Calculated properties

Q: What does r2SCAN+rVV10 with HSE06's edges give for Pd$_{5}$InTe$_{2}$ (space group I4/mmm, No. 139) (partner: SrTiO3(001))?
A: The electron barrier height Φ$_{e}$ of the Schottky contact to SrTiO$_{3}$(001), calculated with r2SCAN+rVV10 and HSE06 band-edge positions is 1.55 eV and the hole barrier height Φ$_{h}$ of the Schottky contact to SrTiO$_{3}$(001), calculated with r2SCAN+rVV10 and HSE06 band-edge positions is 1.81 eV.